1. SrPbMgH6 (P3m1): PET-MAD-S 1.6 (machine-learned potential) bulk modulus B 30 GPa
2. Y3Ni3Sn (Cmcm): MACE-MPA-0 (machine-learned potential) bulk modulus B 82 GPa
3. Mg2BeCd3S6 (P3m1): PBEsol bulk modulus B 63 GPa
4. PtPdGeSi (P4mm): LDA bulk modulus B 173 GPa
5. Li3TaSe4 (I-42m): LDA bulk modulus B 29 GPa
6. VAg2 (Immm): r2SCAN (remark: not the ground state; doubtful) bulk modulus B 143 GPa
7. BaRhTeO6 (P312): MACE-MPA-0 (machine-learned potential) bulk modulus B 86 GPa
8. InSbO4 (Cmmm): r2SCAN bulk modulus B 188 GPa
9. Zn3Al2Se6 (R3): MACE-MPA-0 (machine-learned potential) bulk modulus B 46 GPa
10. HfPdSb (P-62m): PET-OMat-S (machine-learned potential) bulk modulus B 129 GPa
11. Mg2Sc2Hf (I4/mmm): PET-MAD-S 1.6 (machine-learned potential) bulk modulus B 51 GPa
12. PtSe2O8 (C2/m): rev-vdW-DF2 bulk modulus B 21 GPa
13. cadmium manganite (CdMn2O4) (Imma): r2SCAN bulk modulus B 139 GPa
14. triiron silicide (Fe3Si) (Fm-3m): rVV10 bulk modulus B 211 GPa
15. Ti3Cu2Al (P4/mmm): r2SCAN bulk modulus B 132 GPa
16. FeRh4AgGa2 (P4/mmm): PET-OMat-S (machine-learned potential) bulk modulus B 178 GPa
17. CuGaSnSe4 (Imma): PET-OMat-S (machine-learned potential) bulk modulus B 59 GPa
18. V2TiTa2C5 (R3m): SevenNet-l3i5 (machine-learned potential) bulk modulus B 292 GPa
19. InGa2NAsP (Pm): SevenNet-0 (machine-learned potential) bulk modulus B 72 GPa
20. aluminum niobate (AlNbO4) (Cmcm), on the lattice of AlVO4: PBEsol bulk modulus B 117 GPa
21. Al7PAs4Sb2 (R3m): PBEsol bulk modulus B 67 GPa
22. ZnSbAs (P3m1): PBEsol bulk modulus B 69 GPa
23. Cr2TaNbC4 (R3m), R3m order with 30% unlike pairs: PET-OMat-S (machine-learned potential) bulk modulus B 239 GPa
24. ScPdLiAl (I-4m2): HSE06 bulk modulus B 96 GPa
25. K3Na2AuO2Te (P-4m2): SevenNet-0 (machine-learned potential) bulk modulus B 24 GPa
26. ScTiPbN (P-3m1): PET-MAD-S 1.6 (machine-learned potential) bulk modulus B 113 GPa
27. full-Heusler MnNi2Sb: r2SCAN bulk modulus B 149 GPa
28. SnTe3 (P4/mmm): MACE-MPA-0 (machine-learned potential) bulk modulus B 37 GPa
29. SrIn6Zn4 (P-6m2): r2SCAN bulk modulus B 49 GPa
30. La4SnTe4 (C2/m): PET-OMAD-S (machine-learned potential) bulk modulus B 36 GPa
31. ordered InP0.875Sb0.125 (P-4m2), on the lattice of In8As7Sb: PBEsol bulk modulus B 39 GPa
32. HfTaS2Te2 (P3m1): rVV10 bulk modulus B 35 GPa